Calculated properties

## Hf₂Pt₃Zn₂ (space group No. 12)
r2SCAN results
permittivity at 633 nm (ε1): 0.74
permittivity at 633 nm (ε2): 18

## CuSnOS (space group No. 129)
r²SCAN+rVV10 results
quadrupole coupling size (S): 2.27 MHz
highest NQR line (S): 1.14 MHz

## Li₂RuTeO₆ (space group No. 34)
r2SCAN results
mean Bader basin volume (Li): 3.0 Å³
mean Bader basin volume (Ru): 10.8 Å³
mean Bader basin volume (Te): 9.0 Å³
mean Bader basin volume (O): 13.1 Å³

## TiV₄Ir₅ (space group No. 51)
r2SCAN results
magnetisation: 0.060 T
spin polarisation at Fermi level: 15 %